- (010)-oriented copper(II) chromate surface in Cmcm: r2SCAN+U+rVV10 surface energy 0.5 J/m2